Crystal  Symmetry  System  Method  Remark  Initial-state Te 3d binding-energy shift from the perfect crystal (mean over 2 atoms 3.3 Å from the defect's centre) [eV]  Initial-state Te 3d binding-energy shift from the perfect crystal (one atom 4.1 Å from the defect's centre) [eV]  Initial-state Cd 3d binding-energy shift from the perfect crystal (one atom 4.2 Å from the defect's centre) [eV]  Initial-state Cd 3d binding-energy shift from the perfect crystal (mean over 2 atoms 4.4 Å from the defect's centre) [eV]  Initial-state Cd 3d binding-energy shift from the perfect crystal (one atom 4.6 Å from the defect's centre) [eV]  Initial-state Cd 3d binding-energy shift from the perfect crystal (mean over 2 atoms 4.9 Å from the defect's centre) [eV]
zinc-blende CdTe  F-43m  Ag on Cd's site next to P on Te's site, charge +2  r²SCAN  such values missed their lab check, which had only other elements  1.08  0.15  0.80  0.85  0.59  0.43